Simulation summary

PET-OMAD-S (machine-learned potential) gives Zr₄CP₃ (space group Pm3̄m) (remark: doubtful: the cell and its end members may not have kept one structure) an energy of mixing ΔE_mix (reference states: ZrC and ZrP, both in space group Fm3̄m) of 150.3 meV per atom.
PET-OMAD-S (machine-learned potential) gives Zr₂CP (space group P4/mmm) an energy of mixing ΔE_mix (reference states: ZrC and ZrP, both in space group Fm3̄m) of 213.8 meV per atom.